First-principles data

At the HSE06 level, the sodium cerium promethium sulfide Na4Ce3PmS8 (No. 166) (remark: 4f levels left out) shows a theoretical band-gap energy of 2.85 eV.
According to r2SCAN+rVV10, C28H24N2O4S2 (No. 2) has an E_hull of 235 meV atom⁻¹, an energy of cohesion of 5.08 eV per atom and a mass density of 1.45 g/cc.